rVV10 run on InIBr₂ in Cm (remark: doubtful) finished: harmonic mean of the directional hole effective masses = 1.602 m₀
DFT-PBEsol run on InAl4As4Sb in Imm2 finished: harmonic mean of the directional hole effective masses = 0.186 m₀, modulus of rigidity (Hill average) = 34.02 GPa, Hill Young's modulus E_H = 86.78 GPa, ν_H = 0.276, empirically estimated Vickers hardness = 5.136 GPa
TASK run on Ca₂MoSeO₈ in I4̄ (remark: doubtful) finished: harmonic mean of the directional hole effective masses = 5.061 m₀
mBEEF run on Cs₃Br₂Cl in Cmcm (remark: doubtful) finished: harmonic mean of the directional hole effective masses = 2.295 m₀
OFR2 run on CuHg₂AlS₄ in I4̄2m finished: harmonic mean of the directional hole effective masses = 2.675 m₀
optB88-vdW run on ZnInGaHfN₄ in Pm finished: harmonic mean of the directional hole effective masses = 0.274 m₀
DFT-PBEsol run on HgHfF6 in R-3 (remark: doubtful) finished: harmonic mean of the directional hole effective masses = 1.158 m₀, ν_H = 0.031, polycrystalline longitudinal elastic wave velocity v_l = 1.636 km/s
DFT-r2SCAN run on KBiSSe in R3m (remark: doubtful) finished: harmonic mean of the directional hole effective masses = 1.676 m₀
TASK run on elpasolite Cs₂AgBiBr₆, pressurized to 1 GPa finished: harmonic mean of the directional hole effective masses = 0.367 m₀
DFT-r2SCAN run on Ca₂AlNbO₆ in I4/m (remark: doubtful) finished: harmonic mean of the directional hole effective masses = 1.776 m₀
DFT-r2SCAN run on TeAsCl in P3m1 finished: harmonic mean of the directional hole effective masses = 0.857 m₀
DFT-r2SCAN run on ordered In₀.₅Ga₀.₂₅Al₀.₂₅Sb₀.₂₅P₀.₇₅ in P1 finished: harmonic mean of the directional hole effective masses = 0.190 m₀, highest phonon frequency at q = 0 for the cell used in the calculation = 415.7 cm^-1, enthalpy of mixing ΔH_mix from the I4̄ end members In₂GaAlP₄ and In₂GaAlSb₄ = 36.75 meV/atom
DFT-r2SCAN run on ordered Hg₀.₁₂₅Zn₀.₈₇₅Se in P3m1 finished: harmonic mean of the directional hole effective masses = 0.390 m₀
WC run on Pb₃S₂Se in I4/mmm finished: harmonic mean of the directional hole effective masses = 0.124 m₀
DFT-r2SCAN run on Ba₃Bi₂O₅Se in P4/mmm finished: harmonic mean of the directional hole effective masses = 0.184 m₀
PBEsol+U run on CdBe3Se3Te in R3m finished: harmonic mean of the directional hole effective masses = 0.388 m₀
DFT (LDA) run on SnPbAuI₇ in P1 (remark: doubtful) finished: harmonic mean of the directional hole effective masses = 0.762 m₀
r2SCAN+D3(BJ)-ATM run on ordered K₀.₅Li₀.₅BO₂ in I4̄ finished: harmonic mean of the directional hole effective masses = 2.088 m₀, highest phonon frequency at q = 0 for the cell used in the calculation = 989.7 cm^-1
DFT-PBEsol run on Sr₂SnTe₃ in Immm (remark: doubtful) finished: harmonic mean of the directional hole effective masses = 0.381 m₀
DFT (LDA) run on In2SnSe5 in P1 finished: harmonic mean of the directional hole effective masses = 0.293 m₀
SCAN+rVV10 run on ordered ZrTa₀.₅Nb₂.₅S₆ in P1 (remark: doubtful) finished: harmonic mean of the directional hole effective masses = 3.536 m₀
DFT (LDA) run on Na₂ZnSiS₄ in I4̄ finished: harmonic mean of the directional hole effective masses = 0.652 m₀
DFT-r2SCAN run on CaPdO₃ in P6₃22 (remark: doubtful) finished: harmonic mean of the directional hole effective masses = 3.090 m₀
DFT-r2SCAN run on InGa₅P₆ in P3m1 finished: harmonic mean of the directional hole effective masses = 0.339 m₀
MS0 run on ordered SrLaNa₀.₅Li₀.₅SSe₂ in Amm2 finished: harmonic mean of the directional hole effective masses = 1.131 m₀
r2SCAN+D3(BJ) run on AsSeBr in P6₃mc finished: harmonic mean of the directional hole effective masses = 0.756 m₀
DFT-r2SCAN run on CsAlTe2 in C2/c finished: harmonic mean of the directional hole effective masses = 0.980 m₀
DFT-r2SCAN run on Ba₃PbZr₂O₉ in P3̄m1 (remark: doubtful) finished: harmonic mean of the directional hole effective masses = 1.258 m₀
DFT-r2SCAN run on CuGeF₆ in P1̄ (remark: doubtful) finished: harmonic mean of the directional hole effective masses = 7.586 m₀
vdW-DF-cx run on HgIn₂SeTe₃ in P1 finished: harmonic mean of the directional hole effective masses = 0.130 m₀
DFT-PBEsol run on NaCa₂InBr₆ in R3 finished: harmonic mean of the directional hole effective masses = 3.299 m₀, modulus of rigidity (Hill average) = 7.21 GPa, Hill Young's modulus E_H = 19.55 GPa, elastic constant C11 = 32.81 GPa, elastic constant C12 = 20.10 GPa, elastic constant C13 = 17.89 GPa
HISS run on Pb₂ClF₅ in I4mm finished: harmonic mean of the directional hole effective masses = 0.736 m₀